Computed values

intermetallic La2MgNi2 [No. 127], interstitial H atom (H_i) by DFT (r2SCAN) -> binding energy of one added H atom 0.70 eV, volume that one added H atom takes up -1.5 Å³, change of the cell's net moment with one H atom added 0.00 μB
NiP4 (nickel phosphide) [No. 14], interstitial H atom (H_i) by DFT (r2SCAN) -> binding energy of one added H atom -0.78 eV, volume that one added H atom takes up 10.7 Å³, change of the cell's net moment with one H atom added 0.00 μB
intermetallic FeNi2Pd3 [No. 65], interstitial H atom (H_i) by DFT (r2SCAN) (remark: in a cell of 12 atoms) -> binding energy of one added H atom -0.15 eV, volume that one added H atom takes up 2.7 Å³
Li2PrAlO4 (lithium praseodymium aluminum oxide) [No. 121], interstitial H atom (H_i) by DFT (LDA) (remark: 4f moments left out) -> binding energy of one added H atom -2.38 eV, volume that one added H atom takes up 2.3 Å³, change of the cell's net moment with one H atom added 1 μB
Zr3Zn3N (zirconium zinc nitride) [No. 227], interstitial H atom (H_i) by DFT (r2SCAN) -> binding energy of one added H atom 0.68 eV, volume that one added H atom takes up 0.5 Å³, change of the cell's net moment with one H atom added 0.00 μB
intermetallic Co2IrPd7 [No. 123], interstitial H atom (H_i) by DFT (r2SCAN) -> binding energy of one added H atom 0.06 eV, volume that one added H atom takes up 3.7 Å³, change of the cell's net moment with one H atom added -0.88 μB, net moment lost on adding one H atom 0.88 μB
Ni3GaSi5 (nickel gallium silicide) [No. 15], interstitial H atom (H_i) by DFT (r2SCAN) -> binding energy of one added H atom -1.52 eV, volume that one added H atom takes up 3.6 Å³, change of the cell's net moment with one H atom added 0.00 μB
Zr3TaMo4C8 (zirconium tantalum molybdenum carbide) [No. 194], interstitial H atom (H_i) by DFT (r2SCAN) -> binding energy of one added H atom -1.84 eV, volume that one added H atom takes up 2.5 Å³, change of the cell's net moment with one H atom added 0.00 μB
intermetallic Ti3Fe9Al4 [No. 123], interstitial H atom (H_i) by DFT (r2SCAN) -> binding energy of one added H atom -0.12 eV, volume that one added H atom takes up 2.9 Å³, change of the cell's net moment with one H atom added 0.17 μB, net moment lost on adding one H atom -0.17 μB
Co2MnAl [Fm-3m], interstitial H by DFT (r2SCAN) -> binding energy of one added H atom -0.15 eV, volume that one added H atom takes up 3.6 Å³, change of the cell's net moment with one H atom added 0.66 μB, net moment lost on adding one H atom -0.66 μB
AgInTe2 (silver indium telluride) [No. 33], interstitial H atom (H_i) by r2SCAN+rVV10 (remark: in a cell of 16 atoms, may include the filling of a band) -> binding energy of one added H atom -1.47 eV
Ca2MgPd13Si2 (calcium magnesium palladium silicide) [No. 123], interstitial H atom (H_i) by DFT (r2SCAN) -> binding energy of one added H atom 0.57 eV, volume that one added H atom takes up 2.1 Å³, change of the cell's net moment with one H atom added 0.00 μB
Tb2C2Te [No. 15], interstitial H atom (H_i) by DFT (r2SCAN) (remark: 4f moments left out) -> binding energy of one added H atom -0.28 eV, volume that one added H atom takes up 3.2 Å³, change of the cell's net moment with one H atom added 0.00 μB
Sr2TaMoO6 (strontium tantalum molybdenum oxide) [No. 87], interstitial H atom (H_i) by r2SCAN+U -> binding energy of one added H atom -1.83 eV, volume that one added H atom takes up 1.2 Å³, change of the cell's net moment with one H atom added 1 μB
Ga2AlP3 (gallium aluminum phosphide) [No. 156], interstitial H atom (H_i) by DFT (r2SCAN) -> binding energy of one added H atom -2.02 eV, volume that one added H atom takes up 10.9 Å³, change of the cell's net moment with one H atom added 1 μB
V5N6 (vanadium nitride) [No. 193], interstitial H atom (H_i) by DFT (r2SCAN) -> binding energy of one added H atom -0.39 eV, volume that one added H atom takes up 3.1 Å³, change of the cell's net moment with one H atom added 1.17 μB
WTc2Si (tungsten technetium silicide) [No. 225], interstitial H atom (H_i) by DFT (r2SCAN) -> binding energy of one added H atom -1.20 eV, volume that one added H atom takes up 2.9 Å³, change of the cell's net moment with one H atom added 0.00 μB
Fe9Sn7 [R-3m], interstitial H by DFT (r2SCAN) (remark: in a cell of 16 atoms) -> binding energy of one added H atom -0.10 eV, volume that one added H atom takes up 1.5 Å³
IrRu3Te6Se2 [No. 148], interstitial H atom (H_i) by DFT (r2SCAN) -> binding energy of one added H atom -0.29 eV, volume that one added H atom takes up 4.9 Å³, change of the cell's net moment with one H atom added 0.00 μB
CuNb29N50 (copper niobium nitride) [No. 38], interstitial H atom (H_i) by DFT (r2SCAN) -> binding energy of one added H atom 2.32 eV, volume that one added H atom takes up 0.0 Å³, change of the cell's net moment with one H atom added 0.00 μB
ScCr5Te9 (scandium chromium telluride) [No. 182], interstitial H atom (H_i) by r2SCAN+rVV10 -> binding energy of one added H atom -0.63 eV, volume that one added H atom takes up 6.9 Å³, change of the cell's net moment with one H atom added 0.96 μB
alpha-Fe2O3 [R-3c], interstitial H by r2SCAN+U -> binding energy of one added H atom -0.34 eV, volume that one added H atom takes up 5.6 Å³, change of the cell's net moment with one H atom added 1 μB
intermetallic ErScNi [No. 6], interstitial H atom (H_i) by BEEF-vdW (remark: 4f moments left out) -> binding energy of one added H atom 0.58 eV, volume that one added H atom takes up 1.6 Å³, change of the cell's net moment with one H atom added 0.00 μB
ZrAsP [No. 129], interstitial H atom (H_i) by DFT (r2SCAN) -> binding energy of one added H atom -0.85 eV, volume that one added H atom takes up 6.2 Å³, change of the cell's net moment with one H atom added 0.00 μB